DFT results

r²SCAN predicts that Br on O's site in rutile SnO2 (space group P42/mnm) has a shortest Br–Sn separation, defect charge +1 of 2.42 angstrom and an off-centre displacement of the Br atom at charge +1 of 0.48 angstrom.